At the DFT (PBE) level, a Na-on-Mg substitution in tetragonal MgIn$_{2}$S$_{4}$ (magnesium indium sulfide) [I4$_{1}$/amd, tetragonal] (1 out of 4) (remark: doubtful: it includes the strain energy of another functional's geometry) shows a substitution energy of 2.04 eV. According to DFT (PBE), a C-on-N substitution in cubic Ge$_{3}$N$_{4}$ (germanium(IV) nitride) [I$\bar{4}$3d, cubic] (1 out of 16) has a substitution energy of 2.09 eV. At the MACE-MPA-0 (machine-learned potential) level, a P-on-Se substitution (site 1 of 3) in monoclinic W$_{3}$MoSe$_{3}$Te$_{5}$ [Pm, monoclinic] (1 out of 6) (remark: doubtful: it includes the strain energy of another functional's geometry) shows a substitution energy of 1.11 eV. At the PET-OMAD-S (machine-learned potential) level, a Mo-on-W substitution in C11b tungsten disilicide (-2.4% biaxial strain in the (001) plane, 1/9 doping) shows a substitution energy of -0.50 eV. According to PET-MAD-S 1.6 (machine-learned potential), a Cl-on-S substitution in cubic NiSbS (nickel antimony sulfide) [P2$_{1}$3, cubic] (1 out of 8) has a substitution energy of 0.39 eV. According to r2SCAN+rVV10, a La-on-K substitution in tetragonal K-Au-Sn compound KAu$_{4}$Sn$_{2}$ [I4/mcm, tetragonal] (1 out of 4) (remark: doubtful: it includes the strain energy of another functional's geometry) has a substitution energy of -1.01 eV. At the PET-OMat-S (machine-learned potential) level, a Cd-on-Ga substitution in wurtzite gallium(III) nitride (1 out of 18) shows a substitution energy of 3.12 eV. At the PET-OMat-S (machine-learned potential) level, a Te-on-As substitution in tetragonal Mg$_{2}$AsH [P4/mmm, tetragonal] (1 out of 8) shows a substitution energy of 0.38 eV. At the DFT (PBEsol) level, a Hg-on-Al substitution (next to 3 Al) in orthorhombic La-Al-In compound La$_{2}$Al$_{3}$In [Pmm2, orthorhombic] (1 out of 12) shows a substitution energy of -0.17 eV. According to DFT (PBE), N substituting for O (site 1 of 3) in Ta2O5 [Cmmm] (1 in 20) has a substitution energy of 5.29 eV. At the MS2 level, Hg substituting for Na in NaHTeO4 [P21/c] (1 in 4) (remark: doubtful: it includes the strain energy of another functional's geometry) shows a substitution energy of 3.82 eV. According to DFT (PBEsol), a Te-on-S substitution (4-fold site) in rhombohedral CuCrS$_{2}$ (copper chromium disulfide) [R3m, rhombohedral] (1 out of 14) has a substitution energy of 1.59 eV. At the PET-OMat-S (machine-learned potential) level, a Ti-on-Nb substitution in cubic Nb-Co compound NbCo$_{2}$ [Fd$\bar{3}$m, cubic] (1 out of 8) shows a substitution energy of -0.51 eV. At the DFT (PBE) level, a Cl-on-Se substitution in tetragonal Mg$_{4}$P$_{2}$Se [P4/mmm, tetragonal] (1 out of 4) (remark: doubtful: it includes the strain energy of another functional's geometry) shows a substitution energy of -1.00 eV. According to r2SCAN meta-GGA, Cl substituting for Se in MoSSe [P-6m2] (1 in 8) (remark: doubtful: it includes the strain energy of another functional's geometry) has a substitution energy of 0.68 eV. At the optB88-vdW level, a Nb-on-Mo substitution in hexagonal TaMoS$_{4}$ (tantalum molybdenum sulfide) [P$\bar{6}$m2, hexagonal] (1 out of 4) (remark: doubtful: it includes the strain energy of another functional's geometry) shows a substitution energy of -0.58 eV. At the DFT (PBEsol) level, a N-on-C substitution in alpha-tungsten carbide (1 out of 18) shows a substitution energy of -1.29 eV. At the DFT (PBEsol) level, Sn substituting for Sb in In2PSb [R3m] (1 in 7) shows a substitution energy of 0.64 eV. According to r2SCAN meta-GGA, a Sb-on-Te substitution (site 1 of 3) in orthorhombic Cd$_{5}$Hg$_{2}$SeTe$_{6}$ [Imm2, orthorhombic] (1 out of 12) has a substitution energy of 1.57 eV. According to DFT (PBEsol), a Zn-on-Ga substitution in tetragonal Ga$_{2}$S$_{2}$Te [I4$_{1}$md, tetragonal] (1 out of 12) has a substitution energy of 0.94 eV. According to DFT-LDA, a Cu-on-Zn substitution (site 3 of 3) in trigonal Zn$_{3}$In$_{2}$S$_{6}$ (zinc indium sulfide) [P3m1, trigonal] (1 out of 9) (remark: doubtful: it includes the strain energy of another functional's geometry) has a substitution energy of 0.70 eV. At the PET-MAD-S 1.6 (machine-learned potential) level, an As-on-P substitution in rhombohedral LiPF$_{6}$ (lithium hexafluorophosphate) [R$\bar{3}$, rhombohedral] (1 out of 4) shows a substitution energy of 3.01 eV. According to PET-MAD-S 1.6 (machine-learned potential), a Zr-on-In substitution in tetragonal InGaScSb$_{3}$ (indium gallium scandium antimonide) [I4mm, tetragonal] (1 out of 5) has a substitution energy of -0.68 eV. According to PET-OMAD-S (machine-learned potential), a Sb-on-Si substitution (site 3 of 4) in trigonal Ge$_{2}$Si [P3m1, trigonal] (1 out of 12) has a substitution energy of 0.75 eV. According to DFT (PBE), Sb substituting for Cd in CdZnTe2 [R3m] (1 in 7) (remark: doubtful) has a substitution energy of 2.26 eV. According to PBE+D3(BJ), Br substituting for S (site 2 of 2) in Pt2S2SeTe [P3m1] (1 in 8) has a substitution energy of 0.48 eV. At the DFT (PBE) level, a Fe-on-Zn substitution (site 2 of 2) in monoclinic MgCdZn$_{2}$O$_{4}$ (magnesium cadmium zinc oxide) [Cm, monoclinic] (1 out of 8) shows a substitution energy of 1.07 eV. According to PET-OMat-S (machine-learned potential), Al substituting for Ga in ScInGa2O6 [P-3m1] (1 in 6) has a substitution energy of -2.86 eV. At the MACE-MPA-0 (machine-learned potential) level, a Pb-on-Sc substitution in trigonal LuScO$_{3}$ (lutetium scandate) [P3m1, trigonal] (1 out of 6) shows a substitution energy of 6.70 eV. According to r2SCAN meta-GGA, a Cl-on-Se substitution in trigonal HfSSe [P3m1, trigonal] (1 out of 9) (remark: doubtful: it includes the strain energy of another functional's geometry) has a substitution energy of -0.40 eV. According to optB88-vdW, Bi substituting for Te (site 1 of 4) in WMo3Se4Te4 [P3m1] (1 in 12) (remark: doubtful: it includes the strain energy of another functional's geometry) has a substitution energy of 1.27 eV. At the DFT (PBEsol) level, a Sb-on-Si substitution in pyrite-type silicon diphosphide (1 out of 8) shows a substitution energy of 1.57 eV.